Calculated properties

Calculations on the interface between Hf0.8Sm0.2O1.9 and GaN with r2SCAN with hybrid band edges (remark: a learned potential made the glass; this method failed a lab check: barrier for electrons; 4f levels left out) yield a conduction band offset of Hf0.8Sm0.2O1.9 with respect to GaN of 1.78 eV.
With r2SCAN+rVV10, we obtain for a film of Fe3Al(100) on tetragonal YSi2(001) an ideal work of separation (W_sep) of 4.59 J/m2, a d_min (film–substrate) of 2.35 Å and a work function difference (Fe3Al minus YSi2) of -0.290 eV.
With r²SCAN, we obtain for the interface between Nb2Si2O9 and 4H-SiC (remark: a learned potential made the glass) a mass density of the insulator of 2.74 g/cm^3 and an electronic dielectric constant of the gate insulator of 2.70.
Calculations on a film of BaSb2O6(10-12) on Si(100) with r2SCAN+rVV10 yield an ideal work of separation (W_sep) of 2.29 J/m2, a d_min (film–substrate) of 1.65 Å and an interface dipole of -0.213 eV.
Calculations on Fm-3m ZrC(100) on F-43m GaN(110) with r2SCAN+rVV10 yield a d_min (film–substrate) of 2.28 Å and an interface dipole of -0.509 eV.
With r2SCAN+rVV10, we obtain for a film of ThCl4(100) on Bi2Al4O9(001) an ideal work of separation (W_sep) of 0.642 J/m2, a d_min (film–substrate) of 2.37 Å and an interface dipole of 2.30 eV.
With r2SCAN+rVV10, we obtain for a film of ZrS2(0001) on WSe2(0001) an ideal work of separation (W_sep) of 0.277 J/m2, a d_min (film–substrate) of 3.50 Å and an interface dipole of 0.244 eV.
With r2SCAN+rVV10 with HSE06 band edges, we obtain for a Cs2P3(111)/NaTlO2(10-11) junction a valence band offset of Cs2P3 with respect to NaTlO2 of 1.83 eV and a conduction band offset of Cs2P3 with respect to NaTlO2 of 1.39 eV.
Calculations on a film of Sn(110) on Ta2C(0001), coincidence cell 2 with r2SCAN+rVV10 yield an ideal work of separation (W_sep) of 3.24 J/m2, a d_min (film–substrate) of 2.86 Å and a work function difference (Sn minus Ta2C) of -0.555 eV.
With r2SCAN+rVV10, we obtain for the Pt(111)/ZrSiO4(100) interface (remark: this method failed a lab check: a work of adhesion's change between two substrates) a separation work of 0.910 J/m2, a min(W_sep, 2γ_metal) of 0.908 J/m2 and a contact angle of 125 degrees.
With HSE06+SOC, we obtain for AlAs/Al0.0625Ga0.9375As, pseudomorphic on GaAs(001) a conduction band offset of Al0.0625Ga0.9375As with respect to AlAs of -0.0485 eV, a valence band offset of AlAs with respect to Al0.0625Ga0.9375As of -0.550 eV, a calculated Eg(AlAs) of 1.97 eV and a calculated Eg(Al0.0625Ga0.9375As) of 1.37 eV.
Calculations on a film of NaRhO2(0001) on SnS2(0001) with r2SCAN+rVV10 yield an ideal work of separation (W_sep) of 0.856 J/m2, a d_min (film–substrate) of 2.85 Å and an interface dipole of -3.59 eV.
Calculations on a CsCuO(100)/rhombohedral Ga2O3(01-12) junction with r2SCAN+rVV10 with HSE06 band edges yield a valence band offset of CsCuO with respect to Ga2O3 of 2.99 eV and a conduction band offset of CsCuO with respect to Ga2O3 of 0.540 eV.
With r2SCAN+rVV10, we obtain for a film of Cr2AlC(0001) on InSe(0001) [P-6m2], coincidence cell 2 a d_min (film–substrate) of 2.38 Å and an interface dipole of -0.557 eV.
Calculations on a film of Ca3WO6(10-1) on Li3NbO4(110) with r2SCAN+rVV10 yield an ideal work of separation (W_sep) of 1.22 J/m2, a d_min (film–substrate) of 1.82 Å and an interface dipole of 0.918 eV.
Calculations on amorphous Zr0.6Si0.4O2 on 4H-SiC with r²SCAN (remark: a learned potential made the glass) yield a mass density of the insulator of 3.83 g/cm^3 and an electronic dielectric constant of the gate insulator of 3.32.